Compound  Symmetry  Case  Method  Calculated E$_{g}$ (direct) [eV]
Mo3SSe3Te2  -  sheet, -0.5% biaxial strain in its plane  DFT (LDA)  1.483
GaBP$_{2}$  R3m  -4.5% biaxial strain in the (0001) plane  HSEsol  1.702